DFT results

With RPBE, we obtain for $\mathrm{Mg_{Ti}}$ in TiSi$_{2}$ (Fddd) (with a the shortest axis and c the longest) (remark: not checked against measurements) an E$_{f}$ − E$_{f}$,min for Mg sites, Ti-rich limit bounded by zero native defect formation energy of 2.10 eV, an E$_{f}$ − E$_{f}$,min for Mg sites, Si-rich limit bounded by zero native defect formation energy of 0.00 eV and a defect formation energy relative to the lowest-energy Mg site, with chemical potentials halfway between their extremes of 0.00 eV.
Calculations on $\mathrm{Mg_{Si}}$ in NiSi (Pnma) with r2SCAN (remark: not checked against measurements) yield an E$_{f}$ − E$_{f}$,min for Mg sites, Ni-rich limit bounded by zero native defect formation energy of 0.00 eV, an E$_{f}$ − E$_{f}$,min for Mg sites, Si-rich limit bounded by zero native defect formation energy of 0.63 eV and a defect formation energy relative to the lowest-energy Mg site, with chemical potentials halfway between their extremes of 0.00 eV.
Calculations on $\mathrm{Mg_{Al}}$ in Ru$_{2}$Al$_{3}$ (I4/mmm) (the 4e Al site) with PBEsol (remark: not checked against measurements) yield an E$_{f}$ − E$_{f}$,min for Mg sites, Ru-rich limit bounded by zero native defect formation energy of 0.00 eV, an E$_{f}$ − E$_{f}$,min for Mg sites, Al-rich limit bounded by zero native defect formation energy of 0.90 eV and a defect formation energy relative to the lowest-energy Mg site, with chemical potentials halfway between their extremes of 0.00 eV.
Calculations on $\mathrm{Mg_{Al}}$ in RuAl (Pm$\bar{3}$m) with PBEsol (remark: not checked against measurements) yield an E$_{f}$ − E$_{f}$,min for Mg sites, Ru-rich limit bounded by zero native defect formation energy of 0.00 eV, an E$_{f}$ − E$_{f}$,min for Mg sites, Al-rich limit bounded by zero native defect formation energy of 1.21 eV and a defect formation energy relative to the lowest-energy Mg site, with chemical potentials halfway between their extremes of 0.07 eV.